Simulation summary

crystal  symmetry  method  formation energy referenced to the Cm phases of MgCd₂ZnO₄ and MgHg₂ZnO₄ [meV/atom]
MgCdHgZnO4  Cm  PBEsol+D3(BJ)  -1.229